{"formula": "gas-phase dissociative attachment (e + SiF2(NH2)2 → NH2⁻ + SiF2(NH2))", "xc": "PBE0-D3(BJ)//ωB97X-D3(BJ)", "remark": "not checked against measurements", "minimum energy thermochemically required for the reaction at 0 K [eV]": 4.29}
{"formula": "the gas-phase dissociative ionization e⁻ + HfCp(NH2) → Hf(NH2) + Cp⁺ + 2 e⁻", "xc": "B2GP-PLYP-D3(BJ)//ωB97X-D3(BJ)", "remark": "not checked against measurements", "minimum energy thermochemically required for the reaction at 0 K [eV]": 12.61}
{"formula": "reaction CrO2Br2(g) + e⁻ → CrO2Br⁻(g) + Br(g)", "xc": "B2GP-PLYP-D3(BJ)//ωB97X-D3(BJ)", "remark": "not checked against measurements; the double hybrid and the other functionals disagree", "minimum energy thermochemically required for the reaction at 0 K [eV]": 0.82}
{"formula": "the gas-phase dissociative ionization e⁻ + BH(OEt) → BH⁺ + OEt + 2 e⁻", "xc": "r2SCAN-D4//ωB97X-D3(BJ)", "remark": "not checked against measurements; a structure keeps a stray imaginary mode", "minimum energy thermochemically required for the reaction at 0 K [eV]": 14.73}
{"formula": "gas-phase dissociative ionization e⁻ + HfCl(NMe2)2 → HfCl(NMe2) + NMe2⁺ + 2 e⁻", "xc": "r2SCAN-D4//ωB97X-D3(BJ)", "remark": "not checked against measurements; the spin-orbit correction may lower a closed shell slightly too much; a ground state's spin is unsure; the ion is taken intact, though it has a lower isomer", "minimum energy thermochemically required for the reaction at 0 K [eV]": 12.57}
{"formula": "gas-phase ion-pair formation e⁻ + GeH2(NCMe) → GeH2⁻ + MeCN⁺ + e⁻", "case": "NCMe: acetonitrile", "xc": "r2SCAN-D4//ωB97X-D3(BJ)", "remark": "not checked against measurements", "minimum energy thermochemically required for the reaction at 0 K [eV]": 11.20}
{"formula": "gas-phase ion-pair formation e⁻ + InMe2(OH2) → InMe(OH2)⁺ + CH3⁻ + e⁻", "xc": "ωB97M-V//ωB97X-D3(BJ)", "remark": "not checked against measurements", "minimum energy thermochemically required for the reaction at 0 K [eV]": 7.93}
{"formula": "gas-phase ion-pair dissociation e⁻ + NH2I → NH2⁺ + I⁻ + e⁻", "xc": "PBE0-D3(BJ)//ωB97X-D3(BJ)", "remark": "not checked against measurements", "minimum energy thermochemically required for the reaction at 0 K [eV]": 9.93}
{"formula": "the gas-phase dissociative electron attachment e⁻ + ZnMeI → ZnI⁻ + CH3", "xc": "r2SCAN-D4//ωB97X-D3(BJ)", "remark": "not checked against measurements", "minimum energy thermochemically required for the reaction at 0 K [eV]": 0.65}
{"formula": "Hf(SiH3)Cl2⁺ + Cl + 2e⁻ channel in electron ionization of gaseous Hf(SiH3)Cl3", "xc": "B2GP-PLYP-D3(BJ)//ωB97X-D3(BJ)", "remark": "not checked against measurements", "minimum energy thermochemically required for the reaction at 0 K [eV]": 12.73}
{"formula": "reaction CClBrI(g) + e⁻ → CBrI⁻(g) + Cl(g)", "xc": "PBE0-D3(BJ)//ωB97X-D3(BJ)", "remark": "not checked against measurements", "minimum energy thermochemically required for the reaction at 0 K [eV]": 1.06}
{"formula": "gas-phase dissociative electron attachment e⁻ + PhNO2 → Ph + NO2⁻", "case": "parent molecule: nitrobenzene", "xc": "B2GP-PLYP-D3(BJ)//ωB97X-D3(BJ)", "remark": "not checked against measurements", "minimum energy thermochemically required for the reaction at 0 K [eV]": 0.94}
{"formula": "gas-phase dissociative attachment (e + Si(NCO)3 → NCO⁻ + Si(NCO)2)", "xc": "PBE0-D3(BJ)//ωB97X-D3(BJ)", "remark": "not checked against measurements", "minimum energy thermochemically required for the reaction at 0 K [eV]": -0.01}
{"formula": "GeCl2⁻ formation through loss of neutral PH3 in DEA to gaseous GeCl2(PH3)", "xc": "r2SCAN-D4//ωB97X-D3(BJ)", "remark": "not checked against measurements", "minimum energy thermochemically required for the reaction at 0 K [eV]": -1.07}
{"formula": "the gas-phase ion-pair formation e⁻ + HfCl2(NH2)2 → HfCl(NH2)2⁺ + Cl⁻ + e⁻", "xc": "r2SCAN-D4//ωB97X-D3(BJ)", "remark": "not checked against measurements", "minimum energy thermochemically required for the reaction at 0 K [eV]": 8.25}
{"formula": "gas-phase ion-pair formation e⁻ + IrCp(C2H4)2 → IrCp(C2H4)⁻ + C2H4⁺ + e⁻", "xc": "B2GP-PLYP-D3(BJ)//ωB97X-D3(BJ)", "remark": "not checked against measurements", "minimum energy thermochemically required for the reaction at 0 K [eV]": 11.68}
{"formula": "AsH⁺ + OH⁻ channel in the electron-impact ion-pair dissociation of gas-phase AsH(OH)", "xc": "PBE0-D3(BJ)//ωB97X-D3(BJ)", "remark": "not checked against measurements", "minimum energy thermochemically required for the reaction at 0 K [eV]": 11.27}
{"formula": "SiCl2Br⁺ + F + 2e⁻ channel in electron ionization of gaseous SiFCl2Br", "xc": "r2SCAN-D4//ωB97X-D3(BJ)", "remark": "not checked against measurements", "minimum energy thermochemically required for the reaction at 0 K [eV]": 14.24}
{"formula": "gas-phase dissociative electron attachment e⁻ + Ru(CO)2(PMe3) → Ru(CO)(PMe3)⁻ + CO", "xc": "B2GP-PLYP-D3(BJ)//ωB97X-D3(BJ)", "remark": "not checked against measurements", "minimum energy thermochemically required for the reaction at 0 K [eV]": 1.20}
{"formula": "CF2C⁻ formation through loss of neutral CF in DEA to gaseous C3F3", "case": "parent molecule: trifluoropropargyl radical", "xc": "ωB97M-V//ωB97X-D3(BJ)", "remark": "not checked against measurements", "minimum energy thermochemically required for the reaction at 0 K [eV]": 2.94}
{"formula": "the gas-phase dissociative ionization e⁻ + RhOF2 → RhOF⁺ + F + 2 e⁻", "xc": "B2GP-PLYP-D3(BJ)//ωB97X-D3(BJ)", "remark": "not checked against measurements; spin-contaminated", "minimum energy thermochemically required for the reaction at 0 K [eV]": 13.86}
{"formula": "the gas-phase dissociative electron attachment e⁻ + Pd(PF3)3 → Pd(PF3)2 + PF3⁻", "xc": "ωB97M-V//ωB97X-D3(BJ)", "remark": "not checked against measurements", "minimum energy thermochemically required for the reaction at 0 K [eV]": 1.32}
{"formula": "gas-phase ion-pair formation e⁻ + Hf(OEt) → Hf⁺ + OEt⁻ + e⁻", "xc": "PBE0-D3(BJ)//ωB97X-D3(BJ)", "remark": "not checked against measurements; an atom's spin-orbit lowering may be too small", "minimum energy thermochemically required for the reaction at 0 K [eV]": 10.18}
{"formula": "reaction GaH2Br(g) + e⁻ → GaH2(g) + Br⁻(g)", "xc": "PBE0-D3(BJ)//ωB97X-D3(BJ)", "remark": "not checked against measurements", "minimum energy thermochemically required for the reaction at 0 K [eV]": 0.69}